Calculations on ScIn2AlO6 (space group R3) with PBE0 yield a theoretical smallest direct gap of 4.996 eV.